{"compound": "Sr₂Rh₃Cu", "space_group": "R-3m, No. 166", "method": "r²SCAN", "average volume per atom [Å^3/atom]": 18.8}
{"compound": "CaNi2RhGa4", "space_group": "R-3m", "method": "r²SCAN", "average volume per atom [Å^3/atom]": 16.3}
{"compound": "YAu4Zn", "space_group": "C2/m", "method": "r²SCAN", "average volume per atom [Å^3/atom]": 19.6}
{"compound": "Cs2UAs2S6", "space_group": "C2/m", "method": "r2SCAN+rVV10", "average volume per atom [Å^3/atom]": 31.3}
{"compound": "Mg₂Rh₅PdB₂", "space_group": "P4/mbm, No. 127", "method": "r²SCAN", "average volume per atom [Å^3/atom]": 13.1}
{"compound": "SrAg₁₁Zn", "space_group": "C2/m, No. 12", "method": "r²SCAN", "average volume per atom [Å^3/atom]": 19.0}
{"compound": "Co₆GeSi", "space_group": "P4/mmm, No. 123", "method": "r²SCAN", "average volume per atom [Å^3/atom]": 11.0}
{"compound": "Rb(O₂)₃", "space_group": "C2/c, No. 15", "method": "r²SCAN", "average volume per atom [Å^3/atom]": 15.3}